Calculated properties

[WC] tetragonal PdO in P42/mmc, neutral Pd vacancy, 32-atom cell, O-rich (remark: doubtful: it includes the strain energy of another functional's geometry): energy of formation = 0.16 eV
[r2SCAN+rVV10] tetragonal Cr5MnSi2 in P-4m2, tetragonal, neutral Cr vacancy defect (site 1 of 2), 32-atom host supercell, chemical potentials taken from the elemental phases (remark: doubtful): energy of formation = 1.37 eV
[PET-MAD-S 1.6 (machine-learned potential)] rhombohedral Zr2B in R3m, rhombohedral, neutral Zr vacancy defect (site 2 of 4), Zr-rich environment, 24 atoms per supercell: energy of formation = 4.03 eV
[DFT-HSE06] orthorhombic Ba2CuGe3 in Fmmm, orthorhombic, neutral Ge vacancy defect (site 1 of 2), 24-atom host supercell, chemical potentials taken from the elemental phases (remark: doubtful: it includes the strain energy of another functional's geometry): energy of formation = 2.04 eV
[DFT (LDA)] Ti5Si3 in I4/mcm, neutral B interstitial, 32-atom cell, Si-rich (remark: doubtful: it includes the strain energy of another functional's geometry): energy of formation = 0.27 eV
[r2SCAN+SOC] monoclinic In5Sn2 in C2/m, monoclinic, neutral Sn vacancy defect, In-rich environment, 28 atoms per supercell (remark: doubtful: it includes the strain energy of another functional's geometry): energy of formation = 0.10 eV
[DFT-PBEsol] tetragonal Nb2Pd9Zn in P4/mmm, tetragonal, neutral Zn antisite on the Nb site, 24-atom host supercell, chemical potentials taken from the elemental phases: energy of formation = 0.35 eV
[DFT-r2SCAN] tetragonal Nb3Ru5B2 in P4/mbm, tetragonal, neutral Ru vacancy defect (4-fold site), 40-atom host supercell, chemical potentials taken from the elemental phases: energy of formation = 2.84 eV
[DFT-HSE06] monoclinic ScHf2TaC4 in P2/m, monoclinic, neutral Hf vacancy defect (site 1 of 2), 32-atom host supercell, chemical potentials taken from the elemental phases (remark: doubtful: it includes the strain energy of another functional's geometry): energy of formation = 10.14 eV
[DFT-r2SCAN] tetragonal In3SbSe2 in I4/mmm, tetragonal, neutral In antisite on the Sb site, 30-atom host supercell, chemical potentials taken from the elemental phases: energy of formation = 0.38 eV
[DFT-HSE06] rhombohedral Ti2V2W3 in R-3m, rhombohedral, neutral vanadium antisite on the W site (8-fold site), 28-atom host supercell, chemical potentials taken from the elemental phases (remark: doubtful: it includes the strain energy of another functional's geometry): energy of formation = 0.24 eV
[r2SCAN+SOC] orthorhombic In6NPSb4 in Pmm2, orthorhombic, neutral In vacancy defect (next to 2 P and 2 Sb), 24-atom host supercell, chemical potentials taken from the elemental phases (remark: doubtful: it includes the strain energy of another functional's geometry): energy of formation = 3.20 eV